Calculated properties

We ran DD-PBE0 on HSE06 geometries on a Sb-for-N substitution (Sb_N) in wurtzite GaN (charge +2, spin 1, about C1 symmetry, nucleus: Sb with 4 Ga at 2.44 to 2.55 Å, part of the defect and with the most spin) (remark: the ground state is unsure) and found that its quadrupole coupling eQVzz/h of ¹²¹Sb is 720 MHz and its net spin on the atom (in its Voronoi cell) is 0.801 electrons. When SiI* + H* → HI* + Si* on Cu(111) is calculated with rev-vdW-DF2 (remark: not checked against measurements), the reaction energy (each species adsorbed separately) is 1.31 eV. We ran CCSD(T)//ωB97X-D3(BJ) on the gas-phase dissociative ionization e⁻ + Mo(CNMe) → Mo⁺ + CNMe + 2 e⁻ (CNMe: methyl isocyanide) (remark: not checked against measurements; a ground state's spin is unsure) and found that its thermochemical threshold energy at 0 K is 7.69 eV. When the dissociation of gaseous Nb(SH)2 into Nb(SH) and SH is calculated with B2GP-PLYP-D3(BJ)//ωB97X-D3(BJ) (remark: not checked against measurements), the bond dissociation energy at 0 K is 3.78 eV. When CH3CN* → CH3C* + N* on Ir(111) is calculated with rev-vdW-DF2 (remark: not checked against measurements), the reaction energy (each species adsorbed separately) is -0.92 eV. When the reaction [C2H3O2]* + RuCpEt(CO)2 → [C2H3O2]Ru(C5H5)Et(CO)* + CO (RuCpEt(CO)2 = dicarbonyl(cyclopentadienyl)(ethyl)ruthenium) at a full inhibitor layer of acetic acid (bound by AcOH + NH2* → C2H3O2* + NH3; 4.3 per nm²) on a-Si3N4 with 4.3 NH2/nm² and 4.3 NH/nm² (1.16 nm² cell, gas at 10 Pa) is calculated with transition-state theory on ωB97M-V//r2SCAN+rVV10 (remark: not checked against measurements; from a constrained structure, not a true saddle; its edge-sharing tetrahedra may be unusually reactive; one patch of a glass that a learned potential made; the slab has a lower form; with estimated vibrations), the log10 of the rate constant of the reaction from the adsorbed state in s⁻¹ (250 °C) is -11.2. When a B atom (in BCl2; bonded to 2 Cl, and to 3 Mo of the surface) of the adsorbed product of the step BCl3 → BCl2* + Cl* on bare (110)-oriented molybdenum surface (coverage 0.89 per nm²) is calculated with RPBE ΔSCF on r2SCAN+rVV10 geometries (remark: not checked against measurements; the product may have lower forms), the core-level B 1s binding-energy shift (relative to B bonded to 3 Cl in gaseous BCl3, after adding the adsorbate-free surface's work function) is -5.50 eV. We ran PBEsol on Nd-substituted wurtzite AlN (16.7% cation-site substitution) (stress-free, one quasi-random Al40Nd8N48 cell) (remark: the same calculation in r2SCAN+rVV10 missed its lab check) and found that its optical permittivity perpendicular to c is 5.50 and its optical permittivity along c is 5.62. We ran r2SCAN+rVV10 on r2SCAN geometries on an extra Cu atom in amorphous Sc2O3 (mean over cells' lowest sites) (remark: not checked against measurements; a learned potential made the glass) and found that its transition level above valence band (+2/+1) is 1.53 eV and its transition level above valence band (+1/-1) is 3.43 eV. When Ag2BiO3 (Pnna) (r2SCAN structure, axes a < b < c) is calculated with r²SCAN (remark: its Fermi surface is small, so slight doping could change this greatly), the product ρλ of resistivity and mean free path (constant mean free path, along a) is 322 ×10⁻¹⁶ Ω m², the product ρλ of resistivity and mean free path (constant mean free path, along b) is 95.0 ×10⁻¹⁶ Ω m², the product ρλ of resistivity and mean free path (constant mean free path, along c) is 356 ×10⁻¹⁶ Ω m² and the product ρλ of resistivity and mean free path (constant mean free path, from the conductivity's mean over directions) is 183 ×10⁻¹⁶ Ω m². When the gas-phase insertion WF6 + SiF2 → W(SiF3)F5 is calculated with transition-state theory with Eckart tunneling on PW6B95-D3(BJ)//ωB97X-D3(BJ) (ωB97X-V for some structures) (remark: the same calculation in ωB97M-V missed its lab check on rates; may be far slower at low pressure), the log10 of the rate constant in cm³ molecule⁻¹ s⁻¹ (100 °C, high-pressure limit) is -20.8, the log10 of the rate constant in cm³ molecule⁻¹ s⁻¹ (200 °C, high-pressure limit) is -19.3, the log10 of the rate constant in cm³ molecule⁻¹ s⁻¹ (300 °C, high-pressure limit) is -18.3 and the log10 of the rate constant in cm³ molecule⁻¹ s⁻¹ (400 °C, high-pressure limit) is -17.6. When tetragonal (P42/nmc) HfO2 with Sr on 3.12% of the cation sites and compensating vacancies on 1.56% of the O sites (clamped to the polar phase's (001) plane at -2% biaxial strain, in its own lowest orientation, one quasi-random Hf31SrO63 cell) is calculated with HSE06 on r2SCAN+rVV10 geometries (remark: the same calculation in r2SCAN+rVV10 missed its lab check; the tetragonal cell is distorted, and is tetragonal only on average), the energy relative to the polar Pca21 film is 41.4 meV per formula unit. We ran PBEsol on randomly placed interstitial N atoms in Rh (Fm-3m) (5.8 per 100 lattice sites) and found that its density of states at the Fermi level is 1.4 states/(eV atom). When C in an interstitial position (C_i) in wurtzite AlN (charge -2) is calculated with r²SCAN, the on-site force constant of C (softest direction) is 17.7 eV/Å², the on-site force constant of C (intermediate direction) is 22.5 eV/Å² and the on-site force constant of C (stiffest direction) is 43.5 eV/Å². When the reaction [C4H9S]* + Hf(NMe2)4 → NMe2* + [C4H9S]Hf(NMe2)3 (Hf(NMe2)4 = tetrakis(dimethylamido)hafnium) at a full inhibitor layer of butanethiol (bound by BuSH + OH* → C4H9S* + H2O; 3.0 per nm²) on hydroxylated monoclinic ZrO2(-111) with 4.5 bridging OH nm⁻² (1.33 nm² cell, gas at 10 Pa) is calculated with transition-state theory on optB88-vdW//r2SCAN+rVV10 (remark: not checked against measurements; in the adsorbed product the ligand only bridges to the surface; with estimated vibrations), the Arrhenius activation energy of desorption of the gaseous product (250 °C) is 1.43 eV and the log10 of the rate constant of desorption of the gaseous product in s⁻¹ (250 °C) is 10.7. When the reaction [C4H9S]* + MoCl5 → Cl* + [C4H9S]MoCl4 at a full inhibitor layer of butanethiol (bound by BuSH → C4H9S* + H*; 0.8 per nm²) on unpassivated a-HfO2 slab without adsorbates (1.19 nm² cell) is calculated with rev-vdW-DF2//r2SCAN+rVV10 (remark: not checked against measurements; one patch of a glass that a learned potential made), the transition-state energy (relative to the separated reactants) is -1.18 eV, the activation barrier (from the adsorbed state) is 1.12 eV, the reaction energy (from the separated reactants to the adsorbed products) is -1.88 eV and the reaction energy (from the separated reactants to the separated products) is -0.87 eV. When the reaction O-H* + TaCl5 → O-TaCl4* + HCl on methylated amorphous SiO2 with 2.8 Si-CH3/nm² and 1.4 OH/nm² (model of SiOCH) (1.45 nm² cell) is calculated with r2SCAN+rVV10 (remark: one patch of a glass that a learned potential made; the slab may have a lower form), the length of the new Ta-O bond in the product is 1.84 Å. We ran RPBE//r2SCAN+rVV10 on the reaction SiHCl3(g) + H* → SiHCl2* + HCl(g) (exchange with a surface group; the two bonds swap partners) at a surface Si atom on Si(110)-H surface (1.25 nm² cell) (remark: not checked against measurements) and found that its activation barrier (from the adsorbed state) is 2.80 eV, its transition-state energy (relative to the separated reactants) is 2.96 eV, its reverse barrier (from the adsorbed products) is 1.82 eV and its overall barrier (largest rise from any state to a later one, desorption included) is 2.96 eV. We ran optB88-vdW//rev-vdW-DF2 on the dissociation of adsorbed Al(N(CH3)2)3 into adsorbed Al(N(CH3)2)2 and N(CH3)2 on Al/Rh-terminated RhAl(110) (remark: this method puts whole depositions too far uphill) and found that its reaction energy (each species adsorbed separately) is 0.08 eV. When CsCl-type RuAl with a Σ19 (116)[1-10] symmetric tilt grain boundary is calculated with PBEsol (remark: not checked against measurements; may not be converged), the work of separation is 4.06 J/m². We ran LAK on r2SCAN geometries on a Ga atom (neighbours O at 1.81, 1.84 and 1.86 Å; nearest metal Ga at 2.84 Å; 1.73 Å from the defect) with the most spin in its sphere at an O vacancy (charge +1; the missing O was bonded to 3 Ga; nearest metals Ga at 1.7 Å, Ga at 1.7 Å, Ga at 1.9 Å, Ga at 3.2 Å and Zn at 3.3 Å) in gallium zinc oxide (amorphous, 5 Ga per 1 Zn) (remark: not checked against measurements; a learned potential made the glass; the isotropic part lacks core polarization; this form is never the stable one in HSE06) and found that its isotropic ⁶⁹Ga hyperfine coupling is 1746 MHz, its principal ⁶⁹Ga hyperfine value (smallest in size) is 1678 MHz, its principal ⁶⁹Ga hyperfine value (middle in size) is 1679 MHz and its principal ⁶⁹Ga hyperfine value (largest in size) is 1882 MHz. When a free-standing β-Ga2O3 (001) slab (C2/m phase) with 6 cation layers (indexed on a 12.2 × 3.0 × 5.8 Å cell, 2×1 cell, with 1 NH3 taken up on each face per 37 Å² cell) is calculated with r2SCAN+rVV10 (remark: not checked against measurements), the mean bond length of O bound to 4 cations (at the surface) is 2.01 Å, the mean Bader charge of O bound to 4 cations (at the surface) is -1.31 e, the mean bond length of OH bound to 2 cations (at the surface) is 1.97 Å and the mean Bader charge of OH bound to 2 cations (at the surface) is -0.67 e. When tetraisopropoxohafnium adsorbed on non-crystalline Ta2O5 with 4.7 surface OH groups per square nanometer (1.27 nm² cell) is calculated with transition-state theory on rev-vdW-DF2//r2SCAN+rVV10 (remark: not checked against measurements; one patch of a glass that a learned potential made; the adsorbed molecule has a nearly broken bond; the slab has a lower form), the Arrhenius activation energy of molecular desorption (250 °C) is 2.24 eV, the log10 of the rate constant of molecular desorption in s⁻¹ (150 °C) is -1.7, the log10 of the rate constant of molecular desorption in s⁻¹ (250 °C) is 3.4, the log10 of the rate constant of molecular desorption in s⁻¹ (350 °C) is 6.9 and the log10 of the rate constant of molecular desorption in s⁻¹ (450 °C) is 9.4. When a Sb-for-B substitution (Sb_B) in h-BN (P63/mmc) is calculated with DD-RSH-CAM (remark: a further charge may be stable), the highest stable charge is 2 e and the lowest stable charge is -2 e.